Calculated properties

DFT (r2SCAN) gives Zn on C's site in 4H-SiC (P63mc) (4H polytype, hexagonal (h) C site, charge -1, 1 unpaired electron) (remark: rough, as its electronic state depends on the k-points) an off-centre shift of zinc relative to the lattice site of 0.05 Å.